Computed values

crystal; space group; case; functional; conduction-band effective mass [m0]
CsBr; Fm-3m; lattice parameters set to CsCl values; DFT-PBEsol; 0.34